Computed values

formula & symmetry & method & result \\
\hline
YNb$_2$Co$_2$ & #139 & r2SCAN & imaginary part of the dielectric constant due to interband transitions at 0.5 eV 21; imaginary part of the dielectric constant due to interband transitions at 0.75 eV 26; imaginary part of the dielectric constant due to interband transitions at 1 eV 27; imaginary part of the dielectric constant due to interband transitions at 1.25 eV 23; imaginary part of the dielectric constant due to interband transitions at 1.5 eV 21; imaginary part of the dielectric constant due to interband transitions at 2 eV 20 \\
DyMoC$_2$ & #62 & r2SCAN & imaginary part of the dielectric constant due to interband transitions at 0.5 eV 54; imaginary part of the dielectric constant due to interband transitions at 0.75 eV 34; imaginary part of the dielectric constant due to interband transitions at 1 eV 19; imaginary part of the dielectric constant due to interband transitions at 1.25 eV 15; imaginary part of the dielectric constant due to interband transitions at 1.5 eV 21; imaginary part of the dielectric constant due to interband transitions at 2 eV 19 \\
Ba$_2$InBiSb & #11 & r2SCAN+rVV10 & imaginary part of the dielectric constant due to interband transitions at 0.5 eV 8.2; imaginary part of the dielectric constant due to interband transitions at 0.75 eV 6.8; imaginary part of the dielectric constant due to interband transitions at 1 eV 3.6; imaginary part of the dielectric constant due to interband transitions at 1.25 eV 4.4; imaginary part of the dielectric constant due to interband transitions at 1.5 eV 6.1; imaginary part of the dielectric constant due to interband transitions at 2 eV 10 \\
Sc3CuIn3Si2 & P-62m & r2SCAN & imaginary part of the dielectric constant due to interband transitions at 0.5 eV 22; imaginary part of the dielectric constant due to interband transitions at 0.75 eV 23; imaginary part of the dielectric constant due to interband transitions at 1 eV 27; imaginary part of the dielectric constant due to interband transitions at 1.25 eV 38; imaginary part of the dielectric constant due to interband transitions at 1.5 eV 29; imaginary part of the dielectric constant due to interband transitions at 2 eV 23 \\
Pd$_{12}$AuB$_4$ & #204 & r2SCAN & imaginary part of the dielectric constant due to interband transitions at 3 eV 11; imaginary part of the dielectric constant due to interband transitions at 5 eV 8.4 \\
zirconium diphosphide (ZrP$_2$) & #140 & r2SCAN & imaginary part of the dielectric constant due to interband transitions at 0.5 eV 1.1; imaginary part of the dielectric constant due to interband transitions at 0.75 eV 4.2; imaginary part of the dielectric constant due to interband transitions at 1 eV 7.6; imaginary part of the dielectric constant due to interband transitions at 1.25 eV 9.7; imaginary part of the dielectric constant due to interband transitions at 1.5 eV 10; imaginary part of the dielectric constant due to interband transitions at 2 eV 9.5 \\
LiBa$_2$OsO$_6$ & #225 & r2SCAN & imaginary part of the dielectric constant due to interband transitions at 3 eV 8.0; imaginary part of the dielectric constant due to interband transitions at 5 eV 0.52 \\
MgCo4Ga11 & P2/m & r2SCAN & imaginary part of the dielectric constant due to interband transitions at 0.5 eV 17; imaginary part of the dielectric constant due to interband transitions at 0.75 eV 19; imaginary part of the dielectric constant due to interband transitions at 1 eV 21; imaginary part of the dielectric constant due to interband transitions at 1.25 eV 20; imaginary part of the dielectric constant due to interband transitions at 1.5 eV 17; imaginary part of the dielectric constant due to interband transitions at 2 eV 20 \\